First-principles data

Calculations on interstitial Mn in diamond cubic Si in Fd-3m (charge +1, spin 2, about C3v symmetry, nucleus: Si with 4 Si at 2.34 to 2.41 Å and 1 Mn at 2.47 Å, 2.47 Å from the atom with the most spin, mean of 3 alike) with DD-PBE0 on HSE06 geometries (remark: the isotropic part lacks core polarization) yield a ²⁹Si a_iso of 5.25 MHz and a ²⁹Si anisotropic hyperfine parameter b (with A∥ = a + 2b) of 1.27 MHz. With PBEsol on HSE06 geometries, we obtain for the V_Si–As_Si center in 4H-carborundum (4H polytype, charge -2, spin 1/2, on the quasi-cubic site of Si and the quasi-cubic site of Si, about C1 symmetry, nucleus: Si with 4 C at 1.84 to 1.90 Å, 1.84 Å from the atom with the most spin) (remark: the isotropic part lacks core polarization) a ²⁹Si a_iso of 20.2 MHz and a ²⁹Si anisotropic hyperfine parameter b (with A∥ = a + 2b) of 0.65 MHz. With r2SCAN on HSE06 geometries, we obtain for the Oᵢ–V_Si center in β-trisilicon tetranitride (charge +3, spin 1/2, about C1 symmetry, nucleus: Si with 4 N at 1.71 to 1.89 Å, 2.91 Å from the atom with the most spin) (remark: the isotropic part lacks core polarization) a ²⁹Si a_iso of -10.1 MHz and a ²⁹Si anisotropic hyperfine parameter b (with A∥ = a + 2b) of -2.14 MHz. Calculations on C on Si's site in alpha-quartz SiO2 in P3221 (charge -1, spin 1/2, about C1 symmetry, nucleus: Si with 4 O at 1.61 to 1.63 Å, 2.65 Å from the atom with the most spin) with DD-PBE0 on HSE06 geometries (remark: this charge is never the stable one; the isotropic part lacks core polarization) yield a ²⁹Si a_iso of -18.2 MHz and a ²⁹Si anisotropic hyperfine parameter b (with A∥ = a + 2b) of -2.05 MHz.